Simulation summary

r²SCAN run on ordered Hf0.75Ti0.25 [Pmm2] finished: average atomic basin volume of hafnium from Bader analysis = 23.0 Å³, average atomic basin volume of titanium from Bader analysis = 15.6 Å³
r²SCAN run on La3Rh2Si3 [Cmcm] finished: 450 nm reflectance = 43 %, 550 nm reflectance = 47 %, 633 nm reflectance = 48 %, 650 nm reflectance = 49 %
r2SCAN+U run on Cu3F7Na [C2/c] finished: electron occupation of the 3d subshell per copper atom = 9.1, copper 3d band centre (filled states only, valence band top at zero) = -2.78 eV, electron occupation of the 2p subshell per fluorine atom = 5.7, fluorine 2p band centre (filled states only, valence band top at zero) = -2.96 eV
r²SCAN run on AgGa7 [Fm-3m] finished: shear modulus = 9.4 GPa, Young's modulus = 27.0 GPa, Poisson ratio (ν) = 0.43, crystal density = 7.04 g/cm³, hydrostatic bulk modulus = 65.3 GPa, universal anisotropy = 0.04
r²SCAN run on RuPdZnGa [Pmmm] finished: average interband contribution to Im(ε) in the 800–2500 nm range = 17
r²SCAN run on Ba3Bi2O9Th [P-3m1] finished: ε″ (interband, 3 eV) = 2.0, ε″ (interband, 5 eV) = 1.5
r2SCAN+U run on Cr2NiO8Pb [P-3m1] finished: closest Cr–O contact distance = 1.62 Å, closest Ni–O contact distance = 2.02 Å, closest Pb–O contact distance = 2.61 Å
r²SCAN run on Al2Cs2O10Si3 [Fdd2] finished: B/G = 1.32, longitudinal elastic wave velocity (vl) = 4.32 km s⁻¹, S-wave velocity VS = 2.65 km s⁻¹, average speed of sound = 2.93 km s⁻¹, Debye temperature = 343 K, κph,min = 0.83 W/(m·K)
r²SCAN run on La3Zn4Zr [P4/mmm] finished: zz component of the Zr electric-field-gradient tensor in its principal axis system = 6.82 ×10²¹ V/m², electric field gradient asymmetry η at the zirconium nucleus = 0.00, Zr quadrupolar coupling constant CQ (absolute value) = 29.0 MHz, highest ν_NQR(Zr) = 8.70 MHz
HSE06 run on Br6CsPbV [C2] finished: theoretical minimum vertical gap between the valence and conduction bands = 2.21 eV, theoretical Eg^SOC = 2.16 eV
r²SCAN run on Al2La2PdPt [Pmc2_1] finished: closest Pt–Al contact distance = 2.58 Å, closest Pd–Al contact distance = 2.60 Å, closest La–Pd contact distance = 2.89 Å, closest La–Pt contact distance = 2.92 Å
r²SCAN run on Co2La5Zn [I4/mcm] finished: average atomic basin volume of lanthanum from Bader analysis = 27.1 Å³, average atomic basin volume of cobalt from Bader analysis = 24.5 Å³, average atomic basin volume of zinc from Bader analysis = 31.6 Å³
r²SCAN run on B2NiSc [Pnma] finished: Bader partial charge averaged over Sc sites = 1.65 e, Bader partial charge averaged over Ni sites = -0.32 e, Bader partial charge averaged over B sites = -0.67 e
GW (G0W0@r2SCAN) run on O5PdSe2 [C2/c] finished: theoretical energy band gap = 3.0 eV
r2SCAN+rVV10 run on Ga2Rb2Te3 [C2/m] finished: shortest Ga–Ga bond length = 2.44 Å, closest Ga–Te contact distance = 2.69 Å, closest Rb–Te contact distance = 3.52 Å
r²SCAN run on CuCmOTe [P4/nmm] finished: energy separation to the next valence band of the same spin = 0.00 eV
r²SCAN run on O3PtSr [P6_3mc] finished: zz component of the Sr electric-field-gradient tensor in its principal axis system = 1.01 ×10²¹ V/m², electric field gradient asymmetry η at the strontium nucleus = 0.00, Sr quadrupolar coupling constant CQ (absolute value) = 7.41 MHz, highest ν_NQR(Sr) = 1.24 MHz, zz component of the O electric-field-gradient tensor in its principal axis system = -12.7 ×10²¹ V/m², electric field gradient asymmetry η at the oxygen nucleus = 0.36
r²SCAN run on Ca8GaSn2 [C2/m], Mössbauer signal from 119Sn nuclei finished: Sn isomer shift δ (vs. CaSnO3 or SnO2) = 1.83 mm/s, Sn quadrupole splitting = -0.49 mm/s, zz component of the Sn electric-field-gradient tensor in its principal axis system = 5.32 ×10²¹ V/m², electric field gradient asymmetry η at the tin nucleus = 0.86
r2SCAN+U run on Cu2FeO6Sb [P1] finished: C45 = 3.3 GPa, C46 = 10.7 GPa, C56 = -6.3 GPa
HSE06 run on BrCl2Rb3 [Immm] finished: theoretical minimum vertical gap between the valence and conduction bands = 5.84 eV, theoretical Eg^SOC = 5.71 eV, theoretical smallest direct gap including spin–orbit coupling (SOC) = 5.71 eV
r²SCAN run on Au2BaCa4 [P2_1/m] finished: average atomic basin volume of barium from Bader analysis = 36.6 Å³, average atomic basin volume of calcium from Bader analysis = 22.0 Å³, average atomic basin volume of gold from Bader analysis = 56.3 Å³
r2SCAN+U run on tetragonal molybdenum dioxide finished: O quadrupolar coupling constant CQ (absolute value) = 0.624 MHz, highest ν_NQR(O) = 0.180 MHz
r2SCAN+U run on TaVF6 [R-3m] finished: valence band effective density of states Nv at 300 K = 1.9e+21 cm^-3, energy separation between the spin-up and spin-down valence-band maxima = 1.04 eV
r2SCAN+rVV10 run on Cl6InLiTl2 [Fm-3m] finished: E_f = -1.5 eV/atom